Calculated properties

With PBEsol, we obtain for a neutral Ge vacancy defect (VGe) (site 3 of 4) in SiGe (space group No. 6) (32-atom cell) an average nearest-neighbor outward relaxation at the defect site of -0.349 angstrom and a largest displacement magnitude among host-lattice atoms of 0.472 angstrom. With r²SCAN, we obtain for a neutral Te vacancy defect (VTe) (3-fold site) in Sb4Se3Te3 (space group No. 2) (30-atom cell) an average nearest-neighbor outward relaxation at the defect site of -0.180 angstrom and a largest displacement magnitude among host-lattice atoms of 0.712 angstrom. With PBE, we obtain for a neutral Ga vacancy defect (VGa) (6-fold site) in AlGaO3 (space group No. 1) (30-atom cell) an average nearest-neighbor outward relaxation at the defect site of 0.164 angstrom and a largest displacement magnitude among host-lattice atoms of 0.321 angstrom. Calculations on a neutral Hf vacancy defect (VHf) (site 2 of 2) in Zr2Hf3S10 (space group No. 164) (45-atom cell) with PBE+D3(BJ) yield an average nearest-neighbor outward relaxation at the defect site of -0.255 angstrom and a largest displacement magnitude among host-lattice atoms of 0.948 angstrom. Calculations on a neutral Al vacancy defect (VAl) in AlGaAsSb (space group No. 156) (under -2% of biaxial strain in the (0001) plane (on the ordered crystal's own axes), 36-atom cell) with LDA yield an average nearest-neighbor outward relaxation at the defect site of -0.328 angstrom and a largest displacement magnitude among host-lattice atoms of 0.456 angstrom. Calculations on a neutral Se-on-Pb antisite (next to 5 S and 1 Se) in Pb2Sn4S3Se3 (space group Pm) (24-atom cell) with PBEsol yield an average nearest-neighbor outward relaxation at the defect site of 0.097 angstrom and a largest displacement magnitude among host-lattice atoms of 0.562 angstrom. Calculations on a neutral P vacancy defect (VP) in alpha-Sr3P2O8 (space group No. 166) (52-atom cell) with PBE yield an average nearest-neighbor outward relaxation at the defect site of -0.281 angstrom and a largest displacement magnitude among host-lattice atoms of 1.462 angstrom. Calculations on a neutral Ge vacancy in CaCdZn4Ge2 (space group R-3m) (32-atom cell) with PBE yield an average nearest-neighbor outward relaxation at the defect site of -0.647 angstrom and a largest displacement magnitude among host-lattice atoms of 0.648 angstrom. With PBEsol, we obtain for neutral antisite Al on the In sublattice (AlIn) in InAl3N4 (space group No. 221) (32-atom cell) an average nearest-neighbor outward relaxation at the defect site of -0.113 angstrom and a largest displacement magnitude among host-lattice atoms of 0.113 angstrom. With PBE, we obtain for a neutral Cu-on-Si antisite (10-fold site) in CoCuSi4 (space group R-3m) (24-atom cell) an average nearest-neighbor outward relaxation at the defect site of -0.016 angstrom and a largest displacement magnitude among host-lattice atoms of 0.219 angstrom. Calculations on a neutral B vacancy defect (VB) in GaBN2 (space group No. 156) (36-atom cell) with r²SCAN yield an average nearest-neighbor outward relaxation at the defect site of 0.039 angstrom and a largest displacement magnitude among host-lattice atoms of 0.409 angstrom. Calculations on a neutral Se vacancy defect (VSe) (site 1 of 4) in W3NbSe8 (space group No. 25) (24-atom cell) with r²SCAN+D3(BJ) yield an average nearest-neighbor outward relaxation at the defect site of -0.059 angstrom and a largest displacement magnitude among host-lattice atoms of 0.080 angstrom. Calculations on a neutral H vacancy defect (VH) in KRb3H2F2 (space group No. 139) (32-atom cell) with r²SCAN yield an average nearest-neighbor outward relaxation at the defect site of 0.059 angstrom and a largest displacement magnitude among host-lattice atoms of 0.101 angstrom. Calculations on a neutral S vacancy defect (VS) (next to 3 Ta) in MoTaS4 (space group No. 187) (24-atom cell) with PBE+D3(BJ) yield an average nearest-neighbor outward relaxation at the defect site of 0.142 angstrom and a largest displacement magnitude among host-lattice atoms of 0.303 angstrom. Calculations on a neutral Mg vacancy defect (VMg) (site 2 of 3) in Zn4Mg3O7 (space group No. 160) (42-atom cell) with PBEsol yield an average nearest-neighbor outward relaxation at the defect site of 0.287 angstrom and a largest displacement magnitude among host-lattice atoms of 0.322 angstrom. Calculations on neutral antisite Al on the In sublattice (AlIn) in Al3InO6 (space group No. 146) (40-atom cell) with PBEsol yield an average nearest-neighbor outward relaxation at the defect site of -0.158 angstrom and a largest displacement magnitude among host-lattice atoms of 0.221 angstrom.